First-principles data

formula & symmetry & case & theory & remark & result \\
\hline
Fe2O3 & R-3c & Br substituting for O, 1 in 24 & DFT-PBEsol & doubtful: the cells may be in different spin or electronic states, so their differences needn't come from the stated change & net μ_spin per cell 15 μ_B \\
Mn4LaSe8 & R-3m & neutral Se vacancy defect (v_Se) (site 1 of 2), 26 atoms per supercell & hybrid DFT (HSE06) & - & net μ_spin per cell 32 μ_B; highest spin moment of any atom 4.027 μ_B \\
Al4PAs3 & I-42m & neutral Al-on-As antisite (site 2 of 2), 64-atom cell & SCAN+rVV10 & - & net μ_spin per cell 2 μ_B; highest spin moment of any atom 0.164 μ_B \\
Li4Mn2Br7Cl & P1 & close pair & mBEEF & - & net μ_spin per cell 20 μ_B; highest spin moment of any atom 4.569 μ_B \\
Co3Ca2O8 & C2/m & substitutional Cl impurity at the O site (Cl_O) (site 1 of 3), 1 of 16 replaced & hybrid DFT (HSE06) & - & net μ_spin per cell 5 μ_B \\
CaLa2Se4 & P2/m & neutral Se vacancy (5-fold site), 28-atom cell & r2SCAN+D3(BJ)-ATM & doubtful: the moment doesn't fit the electron count, so bands are partly filled on this k-mesh & net μ_spin per cell 1.687 μ_B; highest spin moment of any atom 0.156 μ_B \\
ordered W0.5Mo0.5S0.25Te1.75 & P3m1 & neutral Te vacancy defect (v_Te) (site 5 of 7), 36 atoms per supercell & r2SCAN+rVV10 & - & net μ_spin per cell 2.004 μ_B; highest spin moment of any atom 0.643 μ_B \\
hafnium germanate (HfGeO4) & C2/c & substitutional Rh impurity at the Ge site (Rh_Ge), 1 of 4 replaced & DFT (r2SCAN) & - & net μ_spin per cell 1.001 μ_B; highest spin moment of any atom 0.647 μ_B \\
Sr3AsClBr2 & P4/mmm & substitutional Se impurity at the Br site (Se_Br), 1 of 8 replaced & DFT (r2SCAN) & doubtful & net μ_spin per cell 0.460 μ_B; highest spin moment of any atom 0.042 μ_B \\
PbCuAsS3 & Pmn21 & neutral interstitial H (H_i), 24 atoms per supercell & DFT-PBEsol & - & net μ_spin per cell 1 μ_B; highest spin moment of any atom 0.258 μ_B \\
NpSbSe & P4/nmm & substitutional As impurity at the Se site (As_Se), 1 of 8 replaced & HISS & - & net μ_spin per cell 31.01 μ_B; highest spin moment of any atom 3.713 μ_B \\
Cd2CaCs2O4 & C2/m & substitutional N impurity at the O site (N_O) (6-fold site), 1 of 12 replaced & BEEF-vdW & - & net μ_spin per cell 1 μ_B; highest spin moment of any atom 0.582 μ_B \\